Computed values

CaTaO3 (Pm-3m, cubic), +1.5% uniaxial strain along [110] / SevenNet-l3i5 (machine-learned potential) / elastic strain energy 0.717 meV per atom / uniaxial normal stress (compression negative) 1.205 GPa
molybdenum sulfide selenide (MoSeS) (P-3m1, trigonal), -1.6% biaxial strain in the (0001) plane / rev-vdW-DF2 / elastic strain energy 7.996 meV per atom / average in-plane normal stress (+ tensile, − compressive) -4.122 GPa
RuCo5 (P2/m, monoclinic), -0.5% uniaxial strain along [010] / SevenNet-0 (machine-learned potential) / elastic strain energy 0.113 meV per atom / uniaxial normal stress (compression negative) -0.664 GPa
CdZnO2 (P3m1, trigonal), -1.5% uniaxial strain along [0001] / DFT (PBEsol) / elastic strain energy 1.068 meV per atom / uniaxial normal stress (compression negative) -1.554 GPa
PTeAsSe2, ultrathin sheet, +6% uniaxial strain in its plane, at right angles to a shortest lattice vector, other dimensions held / MACE-MPA-0 (machine-learned potential) (remark: doubtful: it relaxed to a cell whose proportions differ from the given one's by over 8%) / elastic strain energy -0.992 meV per atom / uniaxial membrane stress (negative in compression) -0.148 N/m
lithium iron(III) pyrophosphate (LiFeP2O7) (P21, monoclinic), -1% uniaxial strain along [001] / SevenNet-l3i5 (machine-learned potential) (remark: not the ground state) / elastic strain energy 0.359 meV per atom / uniaxial normal stress (compression negative) -0.917 GPa
Si2CGe (Pmn21), +3.6% shear strain between [001] and [010] / MACE-MPA-0 (machine-learned potential) (remark: doubtful: it relaxed to a cell whose proportions differ from the given one's by over 8%) / elastic strain energy 3.788 meV per atom / shear stress 2.304 GPa
MoW3Se6Te2, ultrathin sheet, +2% uniaxial strain in its plane, at right angles to a shortest lattice vector / DFT (PBE) / elastic strain energy 4.116 meV per atom / uniaxial membrane stress (negative in compression) 1.956 N/m